Computed values

Formula & System & Method & Remark & Result \\
\hline
α-cristobalite SiO$_{2}$(101) surface with 4.9 single silanol groups/nm² & reaction O-Ge(OMe)3* + H2O → O-Ge(OH)(OMe)2* + MeOH (co-reactant's ligand exchange; following O-H* + Ge(OMe)4 → O-Ge(OMe)3* + MeOH; the grafted Ge is bonded to one O of the surface), computational cell spanning 1.63 nm^2 & transition-state theory on rev-vdW-DF2//r2SCAN+rVV10 & r2SCAN+rVV10 missed its lab check on barriers; a higher saddle may lie on the way; the products lie above the transition state & lg(r/s⁻¹) per vacant site for reaction from the gas phase at 100 °C and 1 Torr 0.0; lg(r/s⁻¹) per vacant site for reaction from the gas phase at 200 °C and 1 Torr 0.4; lg(r/s⁻¹) per vacant site for reaction from the gas phase at 300 °C and 1 Torr 0.7; lg(r/s⁻¹) per vacant site for reaction from the gas phase at 400 °C and 1 Torr 1.0; base-10 logarithm of the forward reaction rate constant (s⁻¹) from the adsorbed complex at 100 °C 2.3; base-10 logarithm of the forward reaction rate constant (s⁻¹) from the adsorbed complex at 200 °C 4.5 \\
six-coordinate site of α-AlF$_{3}$(01$\bar{1}$2) & ligand transfer F* + SiHCl(CH3)2 → H* + SiFCl(CH3)2, which hands H to a top Al atom (originally bonded to 6 F), in-plane supercell area: 1.92 nm2 & transition-state theory on ωB97M-V//r2SCAN+rVV10 & r2SCAN+rVV10 missed its lab check on barriers; a higher saddle may lie on the way; a lower path may exist; the barrier may be largely the molecule's release from another site; the products lie above the transition state & lg(r/s⁻¹) per free surface site at 150 °C, starting from the gas at a pressure of 1 Torr -1.1; lg(r/s⁻¹) per free surface site at 250 °C, starting from the gas at a pressure of 1 Torr -1.0; lg(r/s⁻¹) per free surface site at 350 °C, starting from the gas at a pressure of 1 Torr -0.9; log10 of the surface reaction rate constant in s⁻¹ at 150 °C, from the adsorbed state -1.0; log10 of the surface reaction rate constant in s⁻¹ at 250 °C, from the adsorbed state 1.3; log10 of the surface reaction rate constant in s⁻¹ at 350 °C, from the adsorbed state 3.0 \\
amorphous Si3N4 with 4.3 F and 4.3 NH per nm² & etch step (*N)2(*NH)SiF + HF(g) → (*N)(*NH)SiF2 + *NH (HF breaking the Si-N back bond (to *N)), at the Si that starts bonded to F at 1.59, N at 1.69, N at 1.80 and N at 1.84 Å, whose 1.80 Å bond breaks, 1.16 nm² cell & transition-state theory on rev-vdW-DF2//r2SCAN+rVV10 & r2SCAN+rVV10 missed its lab check on barriers; its edge-sharing tetrahedra may be unusually reactive; one patch of a glass that a learned potential made; one site of one small amorphous model; the surface is metastable, as it has a lower form & log10 of the rate of passage through the TS in s⁻¹ per free site from the gas-phase reactant at 1 Torr and 25 °C -9.3; log10 of the rate of passage through the TS in s⁻¹ per free site from the gas-phase reactant at 1 Torr and 250 °C -4.4; log10 of the rate of passage through the TS in s⁻¹ per free site from the gas-phase reactant at 1 Torr and 600 °C -1.8; log10 k (k in s⁻¹, reaction from the adsorbed state, 25 °C) -6.9; log10 k (k in s⁻¹, reaction from the adsorbed state, 250 °C) 1.1; log10 k (k in s⁻¹, reaction from the adsorbed state, 600 °C) 5.3 \\
(2×1)-reconstructed Ge(100) surface with each dimer atom capped by a single H & etch step (*Ge)2(*GeH)Ge(CH3) + H2O(g) → (*Ge)2Ge(CH3)(OH) + *GeH2 (H2O breaking the Ge-Ge dimer bond), lateral cell size: 1.28 nm² & transition-state theory on HSE06-D3(BJ)//r2SCAN+rVV10 & r2SCAN+rVV10 missed its lab check on barriers & log10 of the rate of passage through the TS in s⁻¹ per free site from the gas-phase reactant at 1 Torr and 25 °C -18.9; log10 of the rate of passage through the TS in s⁻¹ per free site from the gas-phase reactant at 1 Torr and 250 °C -9.7; log10 of the rate of passage through the TS in s⁻¹ per free site from the gas-phase reactant at 1 Torr and 600 °C -4.7; log10 k (k in s⁻¹, reaction from the adsorbed state, 25 °C) -12.6; log10 k (k in s⁻¹, reaction from the adsorbed state, 250 °C) -2.5 \\
amorphous HfO$_{2}$ with a surface OH density of 6.7 nm⁻² & reaction O-AlCl2* + H2O → O-AlCl(OH)* + HCl (co-reactant's ligand exchange; following O-H* + AlCl3 → O-AlCl2* + HCl; the grafted Al is bonded to one O and one OH of the surface), computational cell spanning 1.19 nm^2 & transition-state theory on HSE06-D3(BJ)//r2SCAN+rVV10 & r2SCAN+rVV10 missed its lab check on barriers; a lower path may exist; one patch of a glass that a learned potential made; the barrier may be largely the molecule's release from another site; the products lie above the transition state & lg(r/s⁻¹) per vacant site for reaction from the gas phase at 100 °C and 1 Torr -2.4; lg(r/s⁻¹) per vacant site for reaction from the gas phase at 200 °C and 1 Torr -1.4; lg(r/s⁻¹) per vacant site for reaction from the gas phase at 300 °C and 1 Torr -0.8; lg(r/s⁻¹) per vacant site for reaction from the gas phase at 400 °C and 1 Torr -0.3; base-10 logarithm of the forward reaction rate constant (s⁻¹) from the adsorbed complex at 100 °C -1.4; base-10 logarithm of the forward reaction rate constant (s⁻¹) from the adsorbed complex at 200 °C 1.7 \\
2×1-reconstructed Ge(001), otherwise H-terminated & reaction SiHCl3(g) → SiCl3* + H* (dissociative adsorption; SiCl3 goes to the Sn atom and H to the Ge atom) at the two atoms of one dimer (bare Ge and bare Sn), 2.56 nm² simulation cell & transition-state theory on HSE06-D3(BJ)//r2SCAN+rVV10 & r2SCAN+rVV10 missed its lab check on barriers & log rate (base 10, s⁻¹ per free site) with the gas at 1 Torr as the initial state, at 300 °C -1.4; log rate (base 10, s⁻¹ per free site) with the gas at 1 Torr as the initial state, at 400 °C -1.0; log rate (base 10, s⁻¹ per free site) with the gas at 1 Torr as the initial state, at 500 °C -0.7; log10 of the surface reaction rate constant in s⁻¹, starting from the adsorbed state, at 300 °C 4.5; log10 of the surface reaction rate constant in s⁻¹, starting from the adsorbed state, at 400 °C 5.6; log10 of the surface reaction rate constant in s⁻¹, starting from the adsorbed state, at 500 °C 6.4 \\
NH$_{2}$/H-terminated Si(100)-(2×1) (one of each per dimer, all NH$_{2}$ on the same side of the dimer row) & reaction N-H* + Si2Cl6 → N-Si(SiCl3)Cl2* + HCl (first ligand exchange; SiCl3 = trichlorosilyl), computational cell spanning 1.18 nm^2 & transition-state theory on RPBE//r2SCAN+rVV10 & r2SCAN+rVV10 missed its lab check on barriers; this method's largest rise lies between other states & lg(r/s⁻¹) per vacant site for reaction from the gas phase at 100 °C and 1 Torr -15.4; lg(r/s⁻¹) per vacant site for reaction from the gas phase at 200 °C and 1 Torr -12.4; lg(r/s⁻¹) per vacant site for reaction from the gas phase at 300 °C and 1 Torr -10.4; lg(r/s⁻¹) per vacant site for reaction from the gas phase at 400 °C and 1 Torr -9.0 \\
clean Ni(111) & reaction H2O → OH* + H* (dissociative adsorption), 0.83 nm² simulation cell & transition-state theory on rev-vdW-DF2//r2SCAN+rVV10 & r2SCAN+rVV10 missed its lab check on barriers & log rate (base 10, s⁻¹ per free site) with the gas at 1 Torr as the initial state, at 100 °C -2.2; log rate (base 10, s⁻¹ per free site) with the gas at 1 Torr as the initial state, at 200 °C -1.2; log rate (base 10, s⁻¹ per free site) with the gas at 1 Torr as the initial state, at 300 °C -0.4; log rate (base 10, s⁻¹ per free site) with the gas at 1 Torr as the initial state, at 400 °C 0.1; log10 of the surface reaction rate constant in s⁻¹, starting from the adsorbed state, at 100 °C 2.6; log10 of the surface reaction rate constant in s⁻¹, starting from the adsorbed state, at 200 °C 4.7 \\
fluorinated bixbyite In$_{2}$O$_{3}$(111) with 3.4 F/nm² & ligand transfer F* + HBr → Br* + HF, which hands Br to a top In atom (originally bonded to 3 O and 3 F), in-plane supercell area: 1.78 nm2 & transition-state theory on ωB97M-V//r2SCAN+rVV10 & r2SCAN+rVV10 missed its lab check on barriers; a barrierless path may exist & lg(r/s⁻¹) per free surface site at 150 °C, starting from the gas at a pressure of 1 Torr -1.1; lg(r/s⁻¹) per free surface site at 250 °C, starting from the gas at a pressure of 1 Torr -0.5; lg(r/s⁻¹) per free surface site at 350 °C, starting from the gas at a pressure of 1 Torr 0.0 \\
(10$\bar{1}$0) surface of LaCl$_{3}$ & ligand transfer Cl* + Al(CH3)3 → CH3* + AlCl(CH3)2, which hands CH3 to a top La atom (originally bonded to 8 Cl), in-plane supercell area: 1.96 nm2 & transition-state theory on RPBE//r2SCAN+rVV10 & r2SCAN+rVV10 missed its lab check on barriers; a lower path may exist & lg(r/s⁻¹) per free surface site at 150 °C, starting from the gas at a pressure of 1 Torr -20.1; lg(r/s⁻¹) per free surface site at 250 °C, starting from the gas at a pressure of 1 Torr -16.5; lg(r/s⁻¹) per free surface site at 350 °C, starting from the gas at a pressure of 1 Torr -14.0 \\
H-covered 4H-SiC(11-20) & reaction Al(CH3)3(g) + H* → Al(CH3)2* + CH4(g) (exchange with a surface group; the two bonds swap partners) at a surface Si atom, 1.07 nm² cell & transition-state theory on HSE06-D3(BJ)//r2SCAN+rVV10 & not checked against measurements & lg(r/s⁻¹) per vacant site for reaction from the gas phase at 1100 °C and 1 Torr -2.5; lg(r/s⁻¹) per vacant site for reaction from the gas phase at 1350 °C and 1 Torr -1.8; lg(r/s⁻¹) per vacant site for reaction from the gas phase at 1600 °C and 1 Torr -1.3; base-10 logarithm of the forward reaction rate constant (s⁻¹) from the adsorbed complex at 1100 °C 6.3; base-10 logarithm of the forward reaction rate constant (s⁻¹) from the adsorbed complex at 1350 °C 7.2; base-10 logarithm of the forward reaction rate constant (s⁻¹) from the adsorbed complex at 1600 °C 7.9 \\
hydroxyl-terminated α-Al$_{2}$O$_{3}$(0001), 15.3 bridging OH per nm² & reaction (O)2Al(OiPr)* + H2O → (O)2Al(OH)* + iPrOH (co-reactant's ligand exchange; following O-H* + AlMe2(OiPr) → O-AlMe(OiPr)* + CH4 and then O-H* + O-AlMe(OiPr)* → (O)2Al(OiPr)* + CH4; the grafted Al is bonded to two O and one OH of the surface), 1.37 nm² simulation cell & transition-state theory on RPBE//r2SCAN+rVV10 & r2SCAN+rVV10 missed its lab check on barriers & log rate (base 10, s⁻¹ per free site) with the gas at 1 Torr as the initial state, at 100 °C -5.6; log rate (base 10, s⁻¹ per free site) with the gas at 1 Torr as the initial state, at 200 °C -4.0; log rate (base 10, s⁻¹ per free site) with the gas at 1 Torr as the initial state, at 300 °C -3.0; log rate (base 10, s⁻¹ per free site) with the gas at 1 Torr as the initial state, at 400 °C -2.3; log10 of the surface reaction rate constant in s⁻¹, starting from the adsorbed state, at 100 °C 2.7; log10 of the surface reaction rate constant in s⁻¹, starting from the adsorbed state, at 200 °C 4.8 \\
clean Si0.5Ge0.5(001)-2×1, strained to the lattice of Si (−2.0%) & reaction PH3(g) → PH2* + H* (dissociative adsorption; PH2 goes to the Si atom and H to the Ge atom) at the two atoms of one dimer (bare Si and bare Ge), 2.36 nm² cell & transition-state theory on r2SCAN+rVV10 & this method missed its lab check on barriers; one random arrangement of the alloy & log rate (base 10, s⁻¹ per free site) with the gas at 1 Torr as the initial state, at 600 °C 4.4; log rate (base 10, s⁻¹ per free site) with the gas at 1 Torr as the initial state, at 800 °C 4.0; log rate (base 10, s⁻¹ per free site) with the gas at 1 Torr as the initial state, at 1000 °C 3.8; log10 of the surface reaction rate constant in s⁻¹, starting from the adsorbed state, at 400 °C 6.5; log10 of the surface reaction rate constant in s⁻¹, starting from the adsorbed state, at 600 °C 7.9; log10 of the surface reaction rate constant in s⁻¹, starting from the adsorbed state, at 800 °C 8.7 \\
clean AlAs(110) & reaction Si2H6(g) → SiH3* + SiH3* (dissociative adsorption; SiH3 goes to the Al atom and SiH3 to the As atom) at two bonded surface atoms (bare Al and bare As), 1.36 nm² cell & transition-state theory on rev-vdW-DF2//r2SCAN+rVV10 & r2SCAN+rVV10 missed its lab check on barriers & lg(r/s⁻¹) per vacant site for reaction from the gas phase at 400 °C and 1 Torr -2.9; lg(r/s⁻¹) per vacant site for reaction from the gas phase at 550 °C and 1 Torr -2.0; lg(r/s⁻¹) per vacant site for reaction from the gas phase at 700 °C and 1 Torr -1.3; base-10 logarithm of the forward reaction rate constant (s⁻¹) from the adsorbed complex at 400 °C 3.3; base-10 logarithm of the forward reaction rate constant (s⁻¹) from the adsorbed complex at 550 °C 5.0; base-10 logarithm of the forward reaction rate constant (s⁻¹) from the adsorbed complex at 700 °C 6.2 \\
θ-TaN(0001) capped by a complete NH layer in place of the next N plane & reaction N-Ta(NMe2)4* + N → N-Ta(NMe2)3(NMeCH2)* + NH (hydrogen abstraction by a radical; following N-H* + Ta(NMe2)5 → N-Ta(NMe2)4* + HNMe2; the grafted Ta is bonded to one N of the surface), 0.89 nm² simulation cell & transition-state theory on r2SCAN+rVV10 & not checked against measurements; its electronic state is in doubt & log rate (base 10, s⁻¹ per free site) with the gas at 1 Torr as the initial state, at 100 °C 2.3; log rate (base 10, s⁻¹ per free site) with the gas at 1 Torr as the initial state, at 200 °C 2.8; log rate (base 10, s⁻¹ per free site) with the gas at 1 Torr as the initial state, at 300 °C 3.2; log rate (base 10, s⁻¹ per free site) with the gas at 1 Torr as the initial state, at 400 °C 3.5 \\
β-Ga$_{2}$O$_{3}$(010), hydroxylated, terminal OH 5.8 nm⁻², bridging OH 5.8 nm⁻² & reaction O-H* + GaMe2Cl → O-GaMeCl* + CH4 (first ligand exchange), 1.37 nm² simulation cell & transition-state theory on ωB97M-V//r2SCAN+rVV10 & r2SCAN+rVV10 missed its lab check on barriers; a lower path may exist & log rate (base 10, s⁻¹ per free site) with the gas at 1 Torr as the initial state, at 300 °C 0.5; log rate (base 10, s⁻¹ per free site) with the gas at 1 Torr as the initial state, at 400 °C 0.3; log10 of the surface reaction rate constant in s⁻¹, starting from the adsorbed state, at 100 °C -6.0; log10 of the surface reaction rate constant in s⁻¹, starting from the adsorbed state, at 200 °C -2.1; log10 of the surface reaction rate constant in s⁻¹, starting from the adsorbed state, at 300 °C 0.5; log10 of the surface reaction rate constant in s⁻¹, starting from the adsorbed state, at 400 °C 2.3 \\